{"compound": "Zr2TiNi3PdAs4", "space_group": "Pm", "system": "holes", "method": "r²SCAN with spin–orbit coupling", "remark": "The undoped crystal's own electrons and holes change the coefficient by 10 μV/K or more up to 10²⁰ per cm³ at 300 K, up to 10²¹ at 600 K and up to 10²¹ at 900 K, and the second set's often at heavier doping and lower temperature too. Those values, of which some even have their sign reversed, hang on the overlap, and on giving electrons and holes the same relaxation time. r2SCAN can close a real gap. HSE06 gives these bands no gap", "Seebeck coefficient at 600 K and a carrier concentration of 1e+18 cm⁻³ [uV/K]": -10, "Seebeck coefficient at 600 K and a carrier concentration of 1e+19 cm⁻³ [uV/K]": -9, "Seebeck coefficient at 600 K and a carrier concentration of 1e+20 cm⁻³ [uV/K]": -3, "Seebeck coefficient at 600 K and a carrier concentration of 1e+21 cm⁻³ [uV/K]": 32}
{"compound": "ordered Sr1.25Ca0.75Si", "space_group": "Pm", "system": "mobile holes (h⁺)", "method": "r²SCAN with spin–orbit coupling", "remark": "The undoped crystal's own electrons and holes change the coefficient by 10 μV/K or more up to 10¹⁸ per cm³ at 600 K and up to 10¹⁹ at 900 K, and the second set's often at heavier doping and lower temperature too. Those values, of which some even have their sign reversed, hang on the gap, and on giving electrons and holes the same relaxation time. r2SCAN usually makes a gap too narrow. HSE06 gives these bands a gap of 0.84 eV", "Seebeck coefficient at 600 K and a carrier concentration of 1e+18 cm⁻³ [uV/K]": 597, "Seebeck coefficient at 600 K and a carrier concentration of 1e+19 cm⁻³ [uV/K]": 474, "Seebeck coefficient at 600 K and a carrier concentration of 1e+20 cm⁻³ [uV/K]": 278, "Seebeck coefficient at 600 K and a carrier concentration of 1e+21 cm⁻³ [uV/K]": 100}
{"compound": "AlAgGeS4", "space_group": "I-4", "system": "n-type carriers", "method": "HSE06 with spin–orbit coupling", "Seebeck coefficient at 600 K and a carrier concentration of 1e+18 cm⁻³ [uV/K]": -717, "Seebeck coefficient at 600 K and a carrier concentration of 1e+19 cm⁻³ [uV/K]": -520, "Seebeck coefficient at 600 K and a carrier concentration of 1e+20 cm⁻³ [uV/K]": -327, "Seebeck coefficient at 600 K and a carrier concentration of 1e+21 cm⁻³ [uV/K]": -151}
{"compound": "CaSeO3", "space_group": "P21/c", "system": "electrons", "method": "r²SCAN with spin–orbit coupling", "Seebeck coefficient at 600 K and a carrier concentration of 1e+18 cm⁻³ [uV/K]": -685, "Seebeck coefficient at 600 K and a carrier concentration of 1e+19 cm⁻³ [uV/K]": -486, "Seebeck coefficient at 600 K and a carrier concentration of 1e+20 cm⁻³ [uV/K]": -291, "Seebeck coefficient at 600 K and a carrier concentration of 1e+21 cm⁻³ [uV/K]": -121}